{"compound": "Co2Pd6Ni", "space_group": "Fmmm, #69", "system": "(001)-oriented surface, 11.4 Å film", "method": "GGA-PBEsol", "density of states within about 0.2 eV of the Fermi level [states/eV per atom]": 1.282, "spin polarisation near the Fermi level [%]": -70.88, "largest spin moment on one atom [μB]": 2.204}